Computed values

Calculations on an O atom (bonded to 4 In at 2.11 to 2.23 Å) in amorphous In2O3 (sample 2, generated by quenching, no defect introduced) with LAK on r2SCAN geometries (remark: such values missed their lab check; a learned potential made the glass) yield an oxygen-17 quadrupolar coupling C_Q of -2.20 MHz. Calculations on an O atom (bonded to 1 In and 2 Ga at 1.82 to 2.34 Å) in amorphous In-Ga-Zn oxide (In:Ga:Zn = 2:2:1) (defect-free, quenched sample 7) with r²SCAN (remark: such values missed their lab check; a learned potential made the glass) yield an oxygen-17 quadrupolar coupling C_Q of -4.83 MHz and an asymmetry parameter η of the electric field gradient tensor of 0.65.